* Cd2As2PI (space group C2/c): r²SCAN+rVV10 average partial charge on cadmium by Bader partitioning 0.66 e, average partial charge on arsenic by Bader partitioning -0.18 e, average partial charge on phosphorus by Bader partitioning -0.42 e, average partial charge on iodine by Bader partitioning -0.54 e